DFT results

Calculations on substitutional hafnium on the niobium site in VNbO4 in Pmma, orthorhombic (1 in 4) with r2SCAN yield a net μ_spin per cell of 7 μ_B and a largest local magnetic moment (spin contribution) of 1.401 μ_B.
With r2SCAN, we obtain for substitutional germanium on the boron site in SrCu2B2O6 in I4/mcm, tetragonal (1 in 8) (remark: not the ground state; doubtful: two programs disagree under PBEsol) a net μ_spin per cell of 9 μ_B.